Computed values

Compound; Symmetry; Functional; Magnetic moment [μB per atom]
MoPbO2; C2/m; rVV10; 0.00